First-principles data

Q: What does transition-state theory on PBEsol give for the W monomer on Cu(100) with a quarter of the first-layer atoms replaced by Mn (remark: not checked against measurements; a lower route may have been missed; the adatom is metastable, as it's lower once it enters or rearranges the surface; functionals disagree on its spin; the added element's arrangement is assumed; the prefactor is assumed, and may be tenfold off)?
A: The exchange rate per path with a surface atom at 25 °C is 0.24 s⁻¹, the exchange rate per path with a surface atom at 100 °C is 150 s⁻¹, the exchange rate per path with a surface atom at 250 °C is 250000 s⁻¹ and the exchange rate per path with a surface atom at 400 °C is 1.6e+07 s⁻¹.